First-principles data

ZnTe (P6422), -2% biaxial strain in the (10-10) plane; SG4; mean electron mass 0.06 electron masses [experiment: unstrained ZnTe (cubic, F-43m): electron mass = 0.122 m_e]
MgHgZn2Te4 (R3m, No. 160); HSE06; mean electron mass 0.10 electron masses
HfZrSeO5 (Pm, No. 6), -0.5% uniaxial strain along [010]; HSE06+D3 (remark: doubtful: the differences between the cells may be largely numerical noise or rounding); mean electron mass 0.58 electron masses
Ba2SrMgTe4 (P2/m); HSE06 (remark: doubtful); mean electron mass 0.38 electron masses
C24H14N2O2Se2 (P2_1/c, No. 14); revTPSS (remark: doubtful); mean electron mass 4.63 electron masses
C6H9N5Pd (P-1), at 8 GPa; TASK (remark: doubtful); mean electron mass 3.76 electron masses
C10Br8 (P21/c); SOGGA; mean electron mass 1.52 electron masses
Cs2MgSi (Cmcm, No. 63); PBEsol; mean electron mass 0.15 electron masses
NaTlBr2Cl2 (Cm, No. 8); rev-vdW-DF2; mean electron mass 0.41 electron masses
CaBi2SiO6 (R3, No. 146); LDA; mean electron mass 0.54 electron masses
AuCl3 (P2_1/c, No. 14), +1% biaxial strain in the (001) plane; LDA; mean electron mass 1.80 electron masses
Cd2PtO4 (Cmmm, No. 65); WC; mean electron mass 0.26 electron masses